Relaxed structures from a DFT study of these cases:
- an O vacancy with added H near the interface of Al-doped HfO2/SiO2 on Si(001)
- an O vacancy near the interface of Al-doped HfO2/SiO2 on Si(001)

They can include metastable forms and reference structures, such as a clean host or a free molecule. Learned potentials proposed many of the starting structures, and made any amorphous part.

A periodic cell (Al4H5Hf30O129Si122, charge -1), relaxed in r2SCAN:
290
Lattice="10.8885 0 0 0 10.8885 0 1.0586 -0.7859 38.2747" pbc="T T T"
O 2.983 2.777 0.147
Si 9.41 9.177 0.252
Si 1.97 1.526 0.392
Si 6.473 0.749 0.533
Si 9.963 4.228 0.454
Si 1.234 6.488 0.499
Si 7.26 6.901 0.547
Si 4.118 3.832 0.627
Si 4.823 9.915 0.621
Si 0.239 2.588 1.659
Si 0.115 8.119 1.716
Si 8.33 10.756 1.673
Si 5.657 2.567 1.826
Si 8.425 5.348 1.834
Si 2.891 5.415 1.809
Si 5.7 8.111 1.816
Si 3.011 10.83 1.779
Si 9.728 1.251 3.017
Si 1.566 9.45 3.044
Si 1.557 3.967 3.124
Si 7.033 3.97 3.124
Si 4.286 6.763 3.129
Si 4.281 1.285 3.239
Si 9.733 6.753 3.188
Si 7.073 9.42 3.195
Si 0.21 -0.079 4.422
Si 8.408 2.617 4.456
Si 2.911 2.657 4.538
Si 0.219 5.353 4.488
Si 5.657 5.362 4.461
Si 2.914 8.113 4.471
Si 5.676 10.792 4.526
Si 8.388 8.073 4.569
Si 7.04 1.286 5.848
Si 4.303 4.021 5.848
Si 9.738 3.996 5.847
Si 1.581 6.723 5.837
Si 9.769 9.46 5.847
Si 1.545 1.272 5.852
Si 6.998 6.706 5.879
Si 4.281 9.446 5.866
Si 2.921 -0.074 7.224
Si 8.396 -0.076 7.197
Si 0.204 2.643 7.22
Si 5.663 2.65 7.197
Si 8.375 5.349 7.227
Si 2.949 5.379 7.2
Si 0.218 8.081 7.2
Si 5.637 8.08 7.23
Si 4.303 1.297 8.577
Si 9.731 1.274 8.574
Si 1.592 4.016 8.559
Si 7.007 3.994 8.583
Si 4.28 6.721 8.591
Si 9.741 6.736 8.583
Si 1.554 9.438 8.572
Si 7.024 9.466 8.559
Si 5.679 -0.059 9.94
Si 11.074 -0.097 9.932
Si 8.361 2.615 9.926
Si 2.935 2.656 9.94
Si 5.648 5.361 9.937
Si 11.136 5.38 9.928
Si 2.913 8.092 9.928
Si 8.369 8.116 9.937
Si 9.759 3.976 11.216
Si 4.287 9.455 11.25
Si 1.561 1.257 11.262
Si 4.303 4.007 11.32
Si 1.58 6.756 11.335
Si 6.987 6.76 11.275
Si 9.704 9.476 11.345
Si 7.036 1.281 11.358
Si 8.419 5.376 12.509
Si 2.949 -0.078 12.613
Si 11.06 2.587 12.602
Si 5.671 2.657 12.698
Si 2.978 5.404 12.679
Si 5.589 8.111 12.652
Si 11.084 8.128 12.689
Si 8.357 -0.08 12.79
Si 1.56 3.985 13.866
Si 7.065 4.11 13.933
Si 4.298 1.264 14.019
Si 9.688 6.726 13.956
Si 1.596 9.477 14.026
Si 9.746 1.299 14.145
Si 4.306 6.742 14.132
Si 6.91 9.435 14.098
Si 2.759 2.528 15.232
Si 10.9 5.129 15.164
Si 6.228 5.879 15.239
Si 7.89 7.611 15.176
Si 8.603 3.026 15.308
Si 0.61 0.243 15.376
Si 3.051 8.276 15.445
Si 5.269 10.533 15.453
O 9.784 4.079 15.725
O 1.659 1.431 15.764
O 4.166 9.392 15.879
H 3.377 3.203 16.4
O 0.827 5.659 16.452
H 8.265 7.937 16.57
O 7.852 2.685 16.713
O 6.103 5.397 16.795
O 2.354 7.716 16.822
O 11.221 10.455 16.833
O 5.696 0.323 16.857
Si 1.211 6.788 17.53
O 9.83 1.492 17.868
O 10.771 7.641 17.867
Si 8.38 2.138 18.146
Si 10.603 0.125 18.221
O 4.008 5.093 18.248
Si 5.557 5.533 18.305
Si 6.052 0.127 18.439
O 7.361 1.038 18.67
O 6.437 9.472 18.682
O 9.582 9.862 18.708
O 1.698 6.038 18.871
O 5.75 7.025 18.87
O 8.304 7.625 18.92
Si 9.78 8.272 18.979
O 8.544 3.262 19.293
O 6.31 4.515 19.288
O 0.784 0.443 19.397
Si 2.903 5.095 19.432
Si 6.823 8.099 19.427
O 4.901 0.604 19.453
O 2.425 3.56 19.75
Si 7.518 4.077 20.246
O 10.431 8.115 20.436
O 8.35 5.355 20.82
O 3.529 5.779 20.75
Si 11.428 0.938 20.954
O 6.807 8.217 21.031
O 9.759 1.115 21.079
Si 2.163 2.821 21.201
O 7.035 0.259 21.273
Hf 5.014 0.699 21.445
O 6.881 3.212 21.468
O 3.464 2.038 21.823
O 0.845 -0.384 21.908
Si 8.479 0.533 21.883
O 1.854 7.908 22.115
O 1.977 4.105 22.212
Hf 10.888 8.724 22.222
O 4.043 10.092 22.156
Si 9.038 5.661 22.253
O 10.558 5.254 22.443
Hf 2.834 6.269 22.526
Al 7.67 8.507 22.473
O 8.936 9.887 22.502
O 8.975 7.282 22.663
O 8.213 1.366 23.27
H 11.304 2.457 23.298
O 8.125 4.796 23.317
O 5.47 1.443 23.368
O 4.093 7.519 23.421
Hf 6.849 2.954 23.462
Al 0.713 4.238 23.507
Hf 2.895 9.347 23.524
O 6.953 8.936 24.025
O 1.741 5.695 24.179
O 0.754 8.766 24.194
O 5.101 3.754 24.343
Hf 3.787 2.065 24.448
O 2.588 0.366 24.504
Hf 8.428 -0.317 24.734
O 10.226 0.452 24.787
O 2.137 3.263 24.847
O 10.358 3.934 24.865
Hf 5.475 7.831 25.146
Hf 11.185 2.062 25.302
Hf 8.7 5.096 25.32
O 6.856 6.162 25.264
O 3.9 9.257 25.307
O 7.498 3.411 25.415
O 4.244 6.216 25.766
O 7.503 0.847 25.889
Hf 2.417 5.146 26.033
O 9.996 6.427 26.026
Hf 11.032 8.193 25.998
Hf 5.635 4.709 26.139
O 9.2 9.226 26.111
O 4.296 1.445 26.287
Hf 2.939 -0.182 26.62
O 1.506 1.43 26.793
O 3.849 4.009 26.947
O 1.571 6.849 26.855
O 6.078 8.456 26.923
O 1.397 9.41 27.028
O 10.036 2.249 27.132
Hf 8.046 2.258 27.198
O 0.946 4.354 27.281
O 8.607 4.618 27.4
O 6.22 3.232 27.601
O 6.084 5.863 27.868
Hf 10.375 5.679 28.04
O 10.395 7.855 28.113
Hf 8.902 9.382 28.121
O 3.734 9.101 28.16
O 7.924 0.353 28.333
Hf 4.351 2.441 28.286
Hf 0.87 2.565 28.449
O 3.09 0.758 28.505
Hf 5.515 7.684 28.643
Hf 1.915 7.99 28.578
O 3.575 6.674 28.932
O 10.346 -0.535 28.982
O 2.671 3.302 29.165
Hf 7.035 4.713 29.174
O 7.716 8.284 29.254
O 5.383 0.947 29.483
O 7.886 2.824 29.468
O 10.697 3.994 29.52
O 0.927 6.365 29.598
O 8.923 5.808 29.713
O 5.103 3.978 29.781
Hf 3.817 -0.554 29.854
Hf 7.353 1.051 30.071
Hf 3.423 5.04 30.09
O 1.826 9.461 30.111
O 0.869 1.552 30.316
O 6.456 6.36 30.416
O 5.055 8.717 30.406
Al 8.09 7.135 30.664
Hf 10.997 -0.347 30.77
Hf 10.9 5.261 31.041
O 8.896 0.152 31.122
O 1.936 4.705 31.507
O 3.971 6.132 31.707
O 3.796 -0.072 31.767
O 6.548 0.306 31.834
Al 1.24 2.284 31.902
O 9.479 6.619 31.994
O 7.484 8.255 31.953
Hf 5.411 7.593 32.159
O 10.132 9.161 32.199
O 10.823 3.463 32.413
O 0.948 7.024 32.521
Si 5.125 -0.02 32.64
O 11.47 0.716 32.637
O 2.74 2.445 32.727
Hf 7.973 10.009 32.715
Si 10.399 7.689 32.855
O 7.279 3.447 33.136
Hf 2.553 5.964 33.219
O 6.229 6.042 33.165
O 5.633 9.435 33.201
O 3.515 7.95 33.333
O 5.099 1.333 33.515
O 9.152 1.416 33.617
O 4.69 3.898 33.552
Si 6.181 4.557 33.726
Si 3.95 2.459 33.754
Si 10.69 0.952 34.04
Si 10.927 3.725 34.077
Si 8.279 2.717 34.211
O 1.046 4.921 34.255
O 10.113 7.968 34.457
O 9.388 3.849 34.615
O 3.47 -0.475 34.667
O 7.601 -0.49 34.661
O 11.383 2.26 34.703
Si 3.215 8.816 34.681
O 10.683 -0.361 34.965
O 3.485 5.818 34.988
O 1.634 8.596 34.982
O 3.534 2.089 35.296
O 6.616 4.614 35.275
O 7.446 2.041 35.414
Si 11.02 8.986 35.394
Si 7.068 0.5 35.819
Si 3.885 0.591 35.846
O 4.054 8.188 35.913
O 5.469 0.409 36.174
Si 3.905 6.614 36.301
Si 6.366 4.937 36.808
O 5.294 6.127 36.971
O 10.844 8.872 36.996
O 2.913 0.205 37.109
O 7.858 0.218 37.215
H 10.357 2.895 37.518
O 5.842 3.601 37.533
O 7.746 5.394 37.485
O 2.792 6.507 37.463
H 5.591 8.802 37.486
O 1.25 4.554 38.245
O 9.379 7.214 38.253

A periodic cell (Al4H5Hf30O129Si122, net moment 1 μB), relaxed in r2SCAN:
290
Lattice="10.8885 0 0 0 10.8885 0 1.0586 -0.7859 38.2747" pbc="T T T"
O 2.997 2.781 0.139
Si 9.415 9.182 0.281
Si 1.973 1.54 0.398
Si 6.476 0.757 0.549
Si 9.976 4.234 0.458
Si 1.24 6.493 0.515
Si 7.269 6.907 0.547
Si 4.121 3.84 0.642
Si 4.833 9.92 0.627
Si 0.247 2.596 1.668
Si 0.121 8.12 1.734
Si 8.335 10.764 1.686
Si 5.662 2.574 1.837
Si 8.432 5.349 1.833
Si 2.894 5.418 1.826
Si 5.709 8.112 1.819
Si 3.015 10.833 1.776
Si 9.741 1.253 3.025
Si 1.564 3.966 3.138
Si 7.046 3.971 3.13
Si 4.298 6.763 3.136
Si 1.579 9.452 3.05
Si 4.286 1.284 3.242
Si 9.739 6.749 3.196
Si 7.08 9.419 3.202
Si 0.223 -0.08 4.428
Si 8.421 2.617 4.462
Si 2.921 2.654 4.546
Si 0.227 5.352 4.498
Si 5.671 5.362 4.466
Si 2.927 8.114 4.476
Si 5.684 10.791 4.531
Si 8.397 8.072 4.575
Si 1.596 6.72 5.84
Si 9.784 9.456 5.849
Si 1.558 1.267 5.859
Si 7.053 1.282 5.851
Si 4.318 4.017 5.851
Si 9.75 3.992 5.855
Si 7.011 6.702 5.885
Si 4.294 9.442 5.873
Si 2.935 -0.079 7.229
Si 8.411 -0.081 7.198
Si 0.218 2.637 7.226
Si 5.679 2.646 7.2
Si 8.389 5.345 7.233
Si 2.967 5.376 7.202
Si 0.233 8.075 7.202
Si 5.652 8.075 7.234
Si 4.321 1.29 8.577
Si 9.746 1.266 8.578
Si 1.613 4.01 8.556
Si 7.023 3.987 8.588
Si 4.3 6.713 8.597
Si 9.759 6.728 8.586
Si 1.571 9.428 8.574
Si 7.043 9.457 8.56
Si 5.7 -0.067 9.936
Si 11.09 -0.109 9.932
Si 8.377 2.608 9.93
Si 2.958 2.653 9.937
Si 5.671 5.355 9.946
Si 11.157 5.37 9.925
Si 2.931 8.08 9.93
Si 8.386 8.104 9.94
Si 1.585 1.249 11.249
Si 9.783 3.966 11.214
Si 4.312 9.444 11.242
Si 4.326 3.998 11.325
Si 1.601 6.738 11.335
Si 7.016 6.747 11.289
Si 9.722 9.462 11.345
Si 7.053 1.272 11.358
Si 8.458 5.362 12.524
Si 2.979 -0.079 12.593
Si 11.085 2.571 12.591
Si 5.693 2.646 12.704
Si 2.997 5.385 12.687
Si 5.61 8.102 12.652
Si 11.105 8.108 12.683
Si 8.373 -0.091 12.784
Si 1.584 3.952 13.868
Si 7.101 4.086 13.939
Si 4.313 1.252 14.021
Si 9.732 6.711 13.98
Si 1.628 9.471 13.988
Si 9.771 1.283 14.131
Si 4.328 6.729 14.132
Si 6.931 9.43 14.097
Si 2.763 2.488 15.248
Si 10.943 5.094 15.181
Si 6.267 5.873 15.213
Si 7.919 7.608 15.166
Si 0.626 0.208 15.347
Si 8.645 3 15.317
Si 3.071 8.283 15.415
Si 5.287 10.526 15.451
O 1.668 1.383 15.796
O 9.814 4.06 15.753
O 4.184 9.387 15.889
H 3.374 3.161 16.42
O 0.909 5.575 16.475
H 8.261 7.936 16.568
O 7.932 2.606 16.734
O 6.183 5.385 16.777
O 2.313 7.749 16.774
O 11.208 10.368 16.791
O 5.705 0.324 16.864
Si 1.228 6.775 17.492
O 10.717 7.523 17.814
O 9.864 1.371 17.969
Si 10.602 -0.033 18.191
Si 8.422 2.068 18.175
O 4.064 5.102 18.215
Si 5.612 5.544 18.264
Si 6.035 0.133 18.444
O 7.358 1.017 18.718
O 6.421 9.484 18.712
O 9.6 9.706 18.736
O 5.696 7.046 18.825
O 1.784 6.152 18.876
O 8.233 7.549 18.928
Si 9.748 8.093 18.972
O 8.583 3.202 19.316
O 6.385 4.567 19.277
O 0.78 0.15 19.45
O 4.872 0.632 19.447
Si 2.994 5.222 19.413
Si 6.77 8.089 19.423
O 2.502 3.707 19.784
Si 7.562 4.059 20.229
O 10.397 7.782 20.412
O 3.642 5.875 20.744
O 8.459 5.299 20.805
Si 11.003 -0.102 20.906
O 6.722 8.182 21.032
O 9.679 0.87 21.066
H 1.003 2.272 21.229
O 6.896 0.192 21.308
Si 2.238 3.082 21.251
Hf 4.913 0.754 21.431
O 6.87 3.223 21.449
Si 8.342 0.452 21.895
O 3.444 2.192 21.878
O 1.846 7.872 22.113
Hf 10.78 8.418 22.234
O 3.927 10.169 22.151
O 1.001 10.374 22.181
O 1.968 4.339 22.263
Si 9.012 5.709 22.257
Hf 2.961 6.351 22.525
Al 7.513 8.525 22.501
O 10.582 5.585 22.576
O 8.811 9.85 22.573
O 8.824 7.311 22.666
O 8.156 1.378 23.224
O 8.118 4.796 23.28
O 5.409 1.475 23.376
Hf 6.811 2.968 23.442
O 4.134 7.631 23.448
Hf 2.76 9.425 23.506
Al 0.776 4.559 23.61
O 6.856 8.971 24.069
O 0.674 8.69 24.215
O 5.075 3.797 24.347
O 1.869 5.835 24.278
Hf 3.759 2.098 24.474
O 2.539 0.405 24.553
O 10.346 3.81 24.585
Hf 8.464 -0.281 24.71
O 10.237 0.591 24.705
O 1.999 3.245 24.692
Hf 5.429 7.939 25.21
Hf 8.671 5.114 25.273
O 6.884 6.174 25.276
O 3.836 9.297 25.337
Hf 11.164 2.113 25.438
O 7.506 3.407 25.385
O 10.149 6.301 25.813
O 7.491 0.84 25.877
O 4.263 6.288 25.855
Hf 10.98 8.161 26.034
O 9.216 9.287 26.045
Hf 5.641 4.74 26.146
Hf 2.436 5.23 26.118
O 4.277 1.436 26.305
Hf 2.91 -0.182 26.649
O 1.507 1.445 26.864
O 3.834 3.981 26.887
O 1.506 6.821 27.006
O 6.176 8.51 26.987
O 1.383 9.358 27.101
Hf 8.014 2.243 27.189
O 10.019 2.268 27.154
O 0.918 4.294 27.175
O 8.611 4.664 27.357
O 6.214 3.238 27.572
O 6.077 5.863 27.892
O 9.987 7.69 27.91
Hf 10.355 5.663 28.017
Hf 8.705 9.291 28.061
O 3.78 9.081 28.193
O 7.921 0.364 28.336
Hf 4.365 2.426 28.287
O 3.098 0.756 28.533
Hf 0.912 2.61 28.508
Hf 5.552 7.689 28.701
Hf 1.996 8.002 28.655
O 3.57 6.629 29.001
O 10.209 10.034 29.057
O 2.698 3.338 29.175
Hf 7.049 4.714 29.19
O 7.59 8.259 29.321
O 7.913 2.829 29.424
O 5.398 0.945 29.469
O 10.757 4.073 29.494
O 11.646 6.556 29.611
O 5.157 3.906 29.805
O 8.877 5.775 29.76
Hf 3.847 -0.541 29.889
Hf 7.369 1.072 30.082
O 1.848 9.491 30.126
Hf 3.531 5.024 30.192
O 11.694 1.519 30.299
O 6.417 6.322 30.448
O 5.021 8.699 30.458
Al 8.047 7.104 30.727
Hf 10.938 -0.402 30.769
O 8.891 0.195 31.135
Hf 10.896 5.347 31.053
O 1.932 4.831 31.468
O 3.789 -0.04 31.782
O 6.532 0.325 31.83
O 4.003 6.142 31.787
Al 1.198 2.222 31.911
O 9.441 6.632 32.034
O 7.457 8.268 31.985
Hf 5.401 7.625 32.237
O 10.079 9.178 32.234
O 10.843 3.472 32.374
O 0.906 7.065 32.53
O 11.448 0.678 32.642
Si 5.116 0.02 32.663
O 2.726 2.488 32.667
Hf 7.949 10.036 32.74
Si 10.356 7.709 32.899
O 7.258 3.46 33.131
Hf 2.53 6.021 33.246
O 6.246 6.069 33.203
O 5.63 9.482 33.233
O 3.498 7.999 33.347
O 5.088 1.39 33.499
O 4.668 3.937 33.535
O 9.138 1.428 33.607
Si 3.92 2.499 33.731
Si 6.17 4.573 33.739
Si 10.668 0.951 34.045
Si 10.925 3.733 34.042
Si 8.268 2.735 34.205
O 1.035 4.937 34.225
O 10.088 7.984 34.496
O 9.388 3.866 34.575
O 7.59 -0.462 34.671
O 3.458 -0.435 34.664
O 11.384 2.269 34.664
Si 3.193 8.859 34.703
O 10.653 -0.344 34.989
O 3.467 5.861 34.996
O 1.611 8.627 34.977
O 3.494 2.123 35.265
O 6.602 4.6 35.284
O 7.455 2.062 35.419
Si 11.002 9.006 35.429
Si 7.058 0.53 35.836
Si 3.864 0.638 35.847
O 4.034 8.223 35.927
O 5.453 0.46 36.155
Si 3.903 6.645 36.318
Si 6.367 4.954 36.817
O 5.306 6.159 36.948
O 10.853 8.891 37.024
O 2.896 0.241 37.103
O 7.843 0.235 37.224
H 10.377 2.897 37.518
O 5.837 3.628 37.549
O 7.754 5.412 37.475
O 2.802 6.52 37.481
H 5.619 8.817 37.485
O 1.262 4.56 38.244
O 9.391 7.219 38.254

A periodic cell (Al4H5Hf30O129Si122, charge +1), relaxed in r2SCAN:
290
Lattice="10.8885 0 0 0 10.8885 0 1.0586 -0.7859 38.2747" pbc="T T T"
O 2.989 2.794 0.125
Si 9.404 9.194 0.289
Si 1.962 1.556 0.399
Si 9.965 4.248 0.455
Si 1.228 6.501 0.524
Si 7.262 6.919 0.537
Si 6.465 0.769 0.566
Si 4.823 9.934 0.631
Si 4.108 3.847 0.654
Si 0.236 2.612 1.667
Si 0.111 8.133 1.736
Si 8.327 10.777 1.692
Si 5.65 2.586 1.847
Si 2.882 5.429 1.831
Si 8.421 5.365 1.827
Si 5.699 8.122 1.812
Si 3.003 10.85 1.774
Si 9.731 1.272 3.024
Si 1.566 9.471 3.047
Si 1.551 3.981 3.141
Si 7.035 3.991 3.127
Si 4.288 6.78 3.132
Si 4.272 1.298 3.247
Si 9.725 6.765 3.195
Si 7.068 9.431 3.2
Si 0.213 -0.059 4.424
Si 5.673 -0.082 4.528
Si 8.411 2.639 4.457
Si 2.91 2.672 4.548
Si 0.215 5.372 4.497
Si 5.661 5.383 4.462
Si 2.917 8.134 4.468
Si 8.387 8.09 4.574
Si 7.042 1.305 5.842
Si 4.309 4.041 5.846
Si 1.587 6.746 5.833
Si 9.774 9.479 5.844
Si 1.545 1.287 5.857
Si 9.737 4.013 5.851
Si 7 6.724 5.881
Si 4.282 9.461 5.868
Si 2.925 -0.058 7.223
Si 8.403 -0.052 7.189
Si 0.206 2.66 7.22
Si 5.671 2.671 7.193
Si 2.96 5.405 7.193
Si 8.378 5.368 7.227
Si 0.227 8.103 7.195
Si 5.641 8.099 7.227
Si 1.602 4.039 8.54
Si 7.03 9.489 8.543
Si 4.308 1.317 8.563
Si 9.734 1.293 8.575
Si 7.013 4.013 8.583
Si 4.292 6.739 8.593
Si 9.752 6.755 8.571
Si 1.562 9.455 8.573
Si 11.085 -0.075 9.929
Si 5.689 -0.035 9.92
Si 8.369 2.64 9.927
Si 2.946 2.685 9.917
Si 5.662 5.382 9.942
Si 11.15 5.397 9.909
Si 2.923 8.105 9.927
Si 8.38 8.14 9.912
Si 1.573 1.3 11.242
Si 9.78 4.002 11.207
Si 4.303 9.48 11.23
Si 7.033 1.305 11.345
Si 4.309 4.022 11.311
Si 1.593 6.756 11.326
Si 7.019 6.787 11.263
Si 9.71 9.489 11.327
Si 8.466 5.415 12.504
Si 2.975 -0.024 12.572
Si 11.081 2.622 12.603
Si 5.616 8.138 12.623
Si 5.674 2.681 12.695
Si 2.98 5.397 12.682
Si 11.088 8.128 12.66
Si 8.362 -0.057 12.755
Si 1.576 3.988 13.918
Si 7.091 4.144 13.893
Si 1.611 9.51 13.93
Si 4.301 1.289 14.029
Si 9.741 6.737 13.992
Si 9.736 1.325 14.111
Si 4.336 6.751 14.083
Si 6.936 9.465 14.069
Si 10.929 5.125 15.241
Si 6.277 5.926 15.182
Si 7.924 7.655 15.153
Si 0.584 0.222 15.294
Si 2.733 2.485 15.281
Si 8.607 3.058 15.281
Si 3.075 8.318 15.306
Si 5.287 10.54 15.417
O 1.623 1.375 15.819
O 9.794 4.075 15.781
O 4.178 9.402 15.824
H 3.331 3.126 16.479
O 0.835 5.609 16.589
H 8.253 7.97 16.566
O 7.793 2.7 16.659
O 2.298 7.795 16.653
O 6.227 5.455 16.758
O 11.109 10.38 16.768
O 5.687 0.261 16.87
Si 1.272 6.872 17.475
O 10.791 7.684 17.843
O 9.427 1.159 17.856
Si 10.586 0.124 18.115
Si 8.171 2.153 18.12
O 4.158 5.23 18.246
Si 5.696 5.708 18.242
Si 5.918 0.163 18.468
O 5.798 7.256 18.701
O 6.933 1.392 18.772
O 6.717 9.679 18.795
O 1.928 6.413 18.878
O 8.363 7.697 19.007
Si 9.909 8.048 19.119
O 8.588 3.264 19.22
O 9.99 9.773 19.208
O 6.525 4.842 19.308
O 4.642 0.333 19.43
O 0.651 0.619 19.367
Si 3.052 5.375 19.403
Si 6.863 8.217 19.437
O 2.352 3.933 19.67
Si 7.654 4.156 20.201
Si 10.651 -0.113 20.535
O 10.556 7.572 20.487
O 8.68 5.279 20.813
O 3.773 5.878 20.773
O 9.399 0.837 20.924
O 6.732 8.19 21.045
H 0.761 2.571 21.137
Si 2.104 3.179 21.078
O 6.652 0.354 21.295
Hf 4.646 0.689 21.395
O 3.246 2.116 21.427
O 6.91 3.366 21.414
O 11.291 9.898 21.675
Si 8.11 0.502 21.867
O 2.064 4.365 22.238
O 3.791 10.07 22.244
Si 9.097 5.707 22.297
O 2.102 7.621 22.298
Hf 11.046 7.979 22.349
Al 7.53 8.488 22.531
O 8.575 9.941 22.532
Hf 3.294 6.124 22.647
O 10.693 5.682 22.689
O 8.886 7.314 22.669
O 8.044 1.434 23.207
O 5.171 1.625 23.34
O 8.18 4.809 23.288
Hf 6.716 3.031 23.366
Al 0.905 4.451 23.647
O 4.378 7.509 23.603
Hf 2.974 9.207 23.752
O 6.93 8.885 24.145
O 5.051 3.967 24.261
O 0.851 8.662 24.253
O 2.05 5.659 24.385
O 1.917 2.989 24.456
Hf 8.51 -0.274 24.638
O 10.291 0.562 24.575
O 10.377 3.778 24.572
O 2.739 0.257 24.674
Hf 3.77 2.134 24.764
Hf 8.762 5.046 25.28
O 6.948 6.138 25.329
Hf 11.173 2.055 25.411
O 7.433 3.402 25.354
Hf 5.64 7.854 25.351
O 4.003 9.156 25.527
O 10.205 6.32 25.679
O 7.563 0.826 25.856
O 9.263 9.324 26.011
O 4.344 6.271 26.065
Hf 10.959 8.176 26.077
Hf 5.715 4.673 26.152
Hf 2.533 5.294 26.259
O 4.442 1.249 26.474
O 3.835 3.714 26.578
Hf 2.996 -0.269 26.738
O 1.625 1.456 26.789
O 0.959 4.246 27.107
O 1.437 6.793 27.097
O 6.426 8.5 27.134
Hf 8.049 2.193 27.196
O 10.065 2.178 27.165
O 1.422 9.305 27.159
O 8.701 4.591 27.327
O 6.238 3.202 27.596
O 9.837 7.597 27.812
O 6.132 5.803 27.924
Hf 10.418 5.628 28.018
Hf 8.575 9.205 28.015
O 7.896 0.328 28.335
Hf 4.414 2.335 28.336
O 3.841 9.039 28.253
Hf 0.979 2.566 28.474
O 3.046 0.737 28.623
Hf 2.03 7.968 28.726
Hf 5.623 7.626 28.799
O 3.573 6.536 29.013
O 2.767 3.376 29.08
O 10.132 9.899 29.053
Hf 7.08 4.651 29.234
O 7.959 2.775 29.426
O 7.609 8.216 29.435
O 5.391 0.888 29.498
O 10.849 4.073 29.454
O 11.583 6.606 29.625
O 8.886 5.7 29.804
Hf 3.846 -0.582 29.95
O 5.208 3.82 29.852
Hf 7.384 1.03 30.098
O 1.854 9.458 30.147
O 11.678 1.489 30.259
Hf 3.599 4.973 30.262
O 6.417 6.267 30.464
O 5.018 8.64 30.516
Hf 10.888 -0.45 30.728
Al 8.058 7.044 30.803
O 8.89 0.17 31.138
Hf 10.901 5.327 31.061
O 1.948 4.834 31.44
O 3.793 -0.087 31.83
O 6.533 0.281 31.841
O 4.015 6.14 31.823
Al 1.18 2.171 31.887
O 9.442 6.589 32.066
O 7.452 8.22 32.054
O 10.065 9.142 32.223
O 10.85 3.452 32.339
Hf 5.398 7.621 32.319
O 0.904 7.045 32.525
O 11.426 0.639 32.609
O 2.725 2.461 32.614
Si 5.124 0.005 32.703
Hf 7.949 10.005 32.776
Si 10.355 7.687 32.911
O 7.241 3.44 33.126
O 6.251 6.044 33.222
Hf 2.53 6.018 33.266
O 5.643 9.476 33.29
O 3.494 8.002 33.366
O 5.093 1.402 33.485
O 4.641 3.935 33.509
O 9.126 1.41 33.583
Si 3.901 2.489 33.705
Si 6.153 4.546 33.748
Si 10.656 0.925 34.019
Si 10.925 3.707 34.014
Si 8.263 2.718 34.192
O 1.039 4.907 34.198
O 9.39 3.849 34.539
O 10.085 7.97 34.501
O 11.386 2.243 34.621
O 7.596 -0.469 34.691
O 3.455 -0.431 34.665
Si 3.183 8.866 34.722
O 10.634 -0.361 34.968
O 3.46 5.867 35.007
O 1.602 8.625 34.978
O 3.471 2.122 35.237
O 6.573 4.562 35.291
O 7.466 2.055 35.417
Si 10.993 8.999 35.437
Si 7.055 0.532 35.852
Si 3.852 0.649 35.85
O 4.028 8.228 35.938
O 5.444 0.478 36.142
Si 3.9 6.651 36.333
Si 6.366 4.952 36.823
O 5.309 6.163 36.941
O 10.848 8.904 37.028
O 2.883 0.254 37.1
O 7.832 0.244 37.238
H 10.369 2.911 37.513
O 7.759 5.425 37.454
O 2.799 6.528 37.49
H 5.617 8.842 37.485
O 5.841 3.636 37.569
O 1.252 4.575 38.239
O 9.381 7.236 38.246
